Formula & Symmetry & Method & Result \\
\hline
cubic SrPbAl2O6 & Fm-3m & PBEsol+D3(BJ) & Debye temperature from elastic wave velocities 539.9 K \\
Ba3Zn2NiO6 & C2 & HSE06 & transverse acoustic velocity v_T in polycrystalline form 2.502 km/s; Debye temperature from elastic wave velocities 326.2 K \\